First-principles data

QSGW gives orthorhombic CaZnO2 (Pnma) a theoretical electronic band gap of 5.61 eV.